Calculated properties

1. NbGa [I41/amd, #141]: DFT-PBEsol V/N 16.2 Å³ per atom